DFT results

Task: estimate the PBEsol ΔSCF on HSE06 geometries result for the mean line of the regular O atoms inside the amorphous HfO2 in a stack of overlayer of HfO2 on (001)-oriented GaAs terminated by gallium atoms (remark: one small model of the interface).
Answer: energy separation between the O 1s core level and the GaAs VBM, after calibration to one experimental XPS peak 530.21 eV